crystal; system; functional; remark; energy required to break the bond at T = 0 K [eV]
gas-phase dissociation NEt3 → CH3CHN(CH2CH3)2 + H; parent molecule: triethylamine; PBE0-D3(BJ)//ωB97X-D3(BJ); not checked against measurements; 3.61
dissociation of LaFCl2 into LaCl2 and F in the gas phase; -; B2GP-PLYP-D3(BJ)//ωB97X-D3(BJ); not checked against measurements; 6.67